First-principles data

## melt-quenched amorphous InGaZnO<sub>4</sub> (quench rate 270 K/ps), O atom (bonded to 1 In and 3 Zn; 2.71 Å from the defect) at an O vacancy (charge 0; the missing O was bonded to 1 In, 1 Ga and 2 Zn; nearest metals Ga at 1.5 Å, In at 1.9 Å, Zn at 2.2 Å, Zn at 2.5 Å and In at 3.5 Å)
HSE06 on r²SCAN geometries results
remark: such values missed their lab check; a learned potential made the glass
¹⁷O quadrupole coupling constant (C_Q): 1.83 MHz